Er on Al's site in alpha-AlF3 [R-3c] was studied in DD-RSH-CAM, where its nearest-neighbor Er-F distance (charge state +1) equals 2.08 Å, its off-center displacement of Er (charge state +1) equals 0.10 Å, its nearest-neighbor Er-F distance (charge state 0) equals 2.09 Å and its off-center displacement of Er (charge state 0) equals 0.00 Å.